Formula & Space group & Case & Method & Remark & Result \\
\hline
low-density amorphous InGaZnO₄ (4.75 g/cm³) & - & Zn atom (bonded to 4 O; 3.07 Å from the defect) at an O vacancy holding two H (charge 0; as two H on metals; the missing O was bonded to 1 In, 1 Ga and 1 Zn; nearest metals Ga at 2.0 Å, Zn at 2.2 Å, In at 2.2 Å, Ga at 3.0 Å and Zn at 3.7 Å) & DFT-r2SCAN & not checked against measurements; a learned potential made the glass; with the core hole its sign may differ & initial-state Zn 1s binding-energy shift (relative to its element's mean in the defect-free film) 0.06 eV; initial-state Zn 1s binding-energy shift (relative to the same atom without the defect) 0.00 eV \\
ZnS (zinc(II) sulfide) & F4̄3m & undissociated 60° dislocation, Burgers vector 1/2⟨110⟩, line along ⟨110⟩, glide plane (111), core structure: glide set, with a 5/7 ring and a single period, dipole array with cores 19 Å apart & DFT-r2SCAN & not checked against measurements & line energy (core and elastic parts, mean of the S and Zn cores) 1.056 eV/Å; prelogarithmic elastic factor 0.341 eV/Å; excess volume per unit length (mean of the S and Zn cores) 0.3 Å³/Å \\
Si(100)-(2×1)-H phase with all dimers doubly occupied as H–Si–Si–H & - & band of the rock of CH3 bonded to N (the highest in wavenumber of 3 such; 2 modes per cell) at the reacting site after the step Si-H* + HfCp(NMe2)3 → Si-Hf(C5H5)(NMe2)2* + HNMe2, 1.2 nm² cell & r2SCAN+rVV10 & not checked against measurements; this method's intensities are noisy on Si and Ge, and weak ones by twofold or more; the product may have lower forms & infrared intensity (per cell, field normal to the surface) 5.2 km/mol \\
OH-terminated amorphous SiO₂ (4.1 OH nm⁻²) & - & reaction [C2F3O2]* + Ru(tmm)(CO)3 → [C2F3O2]Ru(tmm)(CO)2* + CO (Ru(tmm)(CO)3 = tricarbonyl(trimethylenemethane)ruthenium) at a full inhibitor layer of CF3COOH (bound by CF3COOH + OH* → C2O2F3* + H2O; 3.4 per nm²), less one molecule per cell,, 1.45 nm² cell & ωB97M-V//r2SCAN+rVV10 & not checked against measurements; one patch of a glass that a learned potential made; the slab has a lower form & reaction energy (from the separated reactants to the adsorbed products) 0.80 eV; reaction energy (from the separated reactants to the separated products) 0.98 eV \\